First-principles data

Sc2OSeF2 (R-3m) by RS-DDH+SOC => calculated bandgap 2.66 eV
Fe5Ga (Cmmm) by DFT-r2SCAN => wavenumber of the lowest-lying optical phonon at the Brillouin zone centre (negative if imaginary) 106.9 cm-1
KYS2 (R-3m), +2% biaxial strain in the (11-20) plane by PET-OMAD-S (machine-learned potential) => wavenumber of the lowest-lying optical phonon at the Brillouin zone centre (negative if imaginary) 90.09 cm-1
VGe (P213, no. 198), lattice fixed to that of RuGe by PET-MAD-S 1.6 (machine-learned potential) (remark: without LO-TO splitting) => maximum zone-center phonon frequency (no LO-TO splitting) 332 cm-1